When a surface Ir atom (bonded to 9 Ir, and to Al of the adsorbate; level with the adsorbate-free surface's top heavy atom) beside intact adsorbed AlEt3 on Ir(111) (clean surface) (areal coverage of 0.98 per square nanometer) is calculated with PBEsol ΔSCF on r2SCAN+rVV10 geometries (remark: its lab check passed, but had no case like this; partly dissociated, with a bond stretched by over 18%), the Ir 4f7/2 BE (vs. E_F, one-point calibration to experiment) is 60.29 eV and the Ir 4f7/2 binding energy shift relative to the substrate peak is -0.51 eV.